Calculated properties

| compound | case | method | remark | result |
|---|---|---|---|---|
| tantalum interstitial in amorphous NbN | atom relaxed after insertion at the largest voids, unweighted mean over sites | RPBE on r2SCAN geometries | the same calculation in r2SCAN missed its lab check; a learned potential made the glass; other atoms move most in some hops; the glass settled further at some sites; some hops don't start from their lowest state; single hops understate the barrier to diffusion | E_m of the easiest single hop 1.92 eV; insertion energy at the transition state of the easiest hop, with respect to bulk Ta 2.18 eV |
| phosphorus interstitial in amorphous Ru70Ta30 | atom relaxed after insertion at the largest voids, unweighted mean over sites | PBEsol on r2SCAN geometries | the same calculation in r2SCAN missed its lab check; a learned potential made the glass; single hops understate the barrier to diffusion | E_m of the easiest single hop 1.16 eV |
| beryllium interstitial in amorphous Ta4N | atom relaxed after insertion at the largest voids, unweighted mean over sites | RPBE on r2SCAN geometries | the same calculation in r2SCAN missed its lab check; a learned potential made the glass; single hops understate the barrier to diffusion | E_m of the easiest single hop 1.80 eV; insertion energy at the transition state of the easiest hop, with respect to bulk Be 1.12 eV |
| an extra V atom in amorphous W64B20N16 | relaxed from the largest voids, mean over sites | DFT-r2SCAN | this method missed its lab check; a learned potential made the glass; some hops don't start from their lowest state; single hops understate the barrier to diffusion | E_m of the easiest single hop 1.89 eV; insertion energy at the transition state of the easiest hop, with respect to bulk V 1.40 eV |
| zirconium interstitial in amorphous Ni55W45 | atom relaxed after insertion at the largest voids, unweighted mean over sites | PBEsol on r2SCAN geometries | the same calculation in r2SCAN missed its lab check; a learned potential made the glass; other atoms move most in some hops; single hops understate the barrier to diffusion | E_m of the easiest single hop 2.81 eV |
| boron interstitial in amorphous MoN | atom relaxed after insertion at the largest voids, unweighted mean over sites | RPBE on r2SCAN geometries | the same calculation in r2SCAN missed its lab check; a learned potential made the glass; single hops understate the barrier to diffusion | E_m of the easiest single hop 1.02 eV; insertion energy at the transition state of the easiest hop, with respect to bulk B 0.84 eV |
| an extra Sn atom in amorphous Cu50Zr50 | relaxed from the largest voids, mean over sites | DFT-r2SCAN | this method missed its lab check; a learned potential made the glass; other atoms move most in some hops; single hops understate the barrier to diffusion | E_m of the easiest single hop 1.14 eV |
| beryllium interstitial in amorphous W39Si23N38 | atom relaxed after insertion at the largest voids, unweighted mean over sites | DFT-r2SCAN | this method missed its lab check; a learned potential made the glass; the glass settled further at some sites; single hops understate the barrier to diffusion | E_m of the easiest single hop 1.04 eV; insertion energy at the transition state of the easiest hop, with respect to bulk Be 0.27 eV |
| potassium interstitial in amorphous Cu50Zr50 | atom relaxed after insertion at the largest voids, unweighted mean over sites | PBEsol on r2SCAN geometries | the same calculation in r2SCAN missed its lab check; a learned potential made the glass; single hops understate the barrier to diffusion | E_m of the easiest single hop 0.89 eV |
| niobium interstitial in amorphous Hf41Si11N48 | atom relaxed after insertion at the largest voids, unweighted mean over sites | DFT-r2SCAN | this method missed its lab check; a learned potential made the glass; single hops understate the barrier to diffusion | E_m of the easiest single hop 1.48 eV; insertion energy at the transition state of the easiest hop, with respect to bulk Nb 2.32 eV |
| an extra Sb atom in amorphous NbN | relaxed from the largest voids, mean over sites | RPBE on r2SCAN geometries | the same calculation in r2SCAN missed its lab check; a learned potential made the glass; other atoms move most in some hops; the glass settled further at some sites; single hops understate the barrier to diffusion | E_m of the easiest single hop 2.31 eV |